FeMnYSi2 (1 0 0) (I-4m2, #119), t_film = 3.8 Å; hybrid DFT (HSE06) (remark: doubtful); work function: 3.82 eV
In2Ti3Se6 (0 1 0) (C2/m, #12), t_film = 16.0 Å; DFT (r2SCAN); work function: 4.31 eV
Zr2C (dizirconium carbide) (R-3m, #166), (11-20) surface, t_film = 8.3 Å; DFT (LDA); work function: 3.28 eV
AuNiSb (F-43m), (110) surface, 4.2 Å film; DFT (LDA); work function: 4.98 eV
Rh3Ir7 (1 0 0) (C2/m, #12), t_film = 13.5 Å; hybrid DFT (HSE06); work function: 4.92 eV
RhNb (0 0 1) (Pmma, #51), t_film = 9.6 Å; hybrid DFT (HSE06); work function: 4.43 eV
Ag3Cu7 (P4/mmm), (110) surface, 6.0 Å film; r²SCAN+rVV10; work function: 4.65 eV
Au5Sc, (010)-oriented film, thickness ~8 Å, Ni replacing the outermost Au atoms; DFT (r2SCAN) (remark: doubtful); work function: 3.87 eV
Ga2Mn2Sc2C (1 0 0) (C2/m, #12), t_film = 4.3 Å; hybrid DFT (HSE06); work function: 3.78 eV
Al2Cu3Au2, (001)-oriented film, with a thickness of about 13 Å, orientation given in the ordered crystal's own axes; DFT (r2SCAN); work function: 4.33 eV
WPtAu (P4/nmm), (100) surface, 6.9 Å film; r²SCAN+SOC; work function: 4.85 eV
Ge2Te3, 2D sheet; DFT (r2SCAN); work function: 5.14 eV
Ag2V3 (1 1 0) (I4/mmm, #139), t_film = 4.2 Å; DFT (r2SCAN); work function: 4.35 eV
Al2Co3Ti (1 1 0) (P4/mmm, #123), t_film = 4.1 Å; DFT (LDA); work function: 4.54 eV
ZrAg5 (P4/mmm), (110) surface, 4.1 Å film; r²SCAN+SOC; work function: 3.99 eV
PdRhScMg (1 1 0) (F-43m, #216), t_film = 6.7 Å; r²SCAN+SOC; work function: 4.02 eV